DFT results

1. N2H4(ads) → NH2NH(ads) + H(ads) on Mo(321) at a PhEt precoverage of 1.2 nm⁻², 1.67 nm² cell, PhEt: ethylbenzene: optB88-vdW//rev-vdW-DF2 (remark: not checked against measurements) reaction energy (each species adsorbed separately) -1.20 eV
2. Ti(C6H6)2(ads) → Ti(C6H6)(ads) + C6H6(ads) on C54-TiSi2(131), Si/Ti-terminated, Miller indices referred to axes a < b < c: rev-vdW-DF2 (remark: this method puts whole depositions too far uphill) reaction energy (each species adsorbed separately) -2.03 eV